First-principles data

Fe2B(001) (I4/mcm)/Zr3GeO8(001) (I-42m) was studied in r2SCAN+rVV10 with HSE06 band edges (remark: this method failed a lab check: a barrier's change between two metals on one substrate), where its n-type Schottky barrier equals 1.95 eV and its p-type Schottky barrier equals 3.76 eV. Within HSE06 with spin–orbit coupling, the In0.5Al0.5P/In0.0625Ga0.9375As heterojunction on a (001) In0.5Al0.5P substrate is found to have a conduction band offset ΔE_c (positive if lower in the first layer) of -0.234 eV, a valence band offset ΔE_v (positive if lower in the second layer) of -0.784 eV, a computed band gap of the first layer of 2.19 eV and a computed band gap of the second layer of 1.17 eV.